Computed values

Calculations on Mn on Al's site in wurtzite AlN (P63mc) (charge 0, spin 2, about C3v symmetry, nucleus: Al with 4 N at 1.86 to 1.90 Å, 3.13 Å from the atom with the most spin, mean of 6 alike) with r²SCAN on HSE06 geometries yield a quadrupole coupling eQVzz/h of ²⁷Al of 2.28 MHz and a net spin on the atom (in its Voronoi cell) of 0.013 electrons. With r²SCAN on HSE06 geometries, we obtain for a Bi atom occupying an Al lattice site in sapphire (Al2O3) (charge +1, spin 1/2, about C3 symmetry, nucleus: Al with 6 O at 1.84 to 1.98 Å, 3.23 Å from the atom with the most spin, mean of 3 alike) a quadrupole coupling eQVzz/h of ²⁷Al of 3.10 MHz and a net spin on the atom (in its Voronoi cell) of -0.001 electrons.